Computed values

HSE06 gives HfPd2O6 (space group No. 162) a bulk modulus K of 235 GPa.